We ran r²SCAN+U on monoclinic iron aluminum oxide Fe9Al15O32 (C2) and found that its heat of formation is -2.78 eV atom⁻¹.

We ran DFT (r2SCAN) on Sr8Rh3Ag2 (Cmmm) and found that its heat of formation is -0.15 eV atom⁻¹.

We ran DFT (r2SCAN) on cubic barium cerium technetium oxide Ba2CeTcO6 (Fm-3m) and found that its heat of formation is -2.94 eV atom⁻¹.

When Rb3NaNp3S8 (R-3m) is calculated with r²SCAN+rVV10, the heat of formation is -1.72 eV atom⁻¹.

We ran DFT (r2SCAN) on monoclinic Ba-Pd-Au compound Ba3PdAu (C2/m) and found that its heat of formation is -0.56 eV atom⁻¹.

When MgIn7 (Fm-3m) is calculated with DFT (r2SCAN), the heat of formation is -0.03 eV atom⁻¹.

We ran r²SCAN+rVV10 on Bi3Te4O10Cl5 (C2/m) and found that its heat of formation is -1.25 eV atom⁻¹.

When Y2RuB6 (Pbam) is calculated with DFT (r2SCAN), the heat of formation is -0.73 eV atom⁻¹.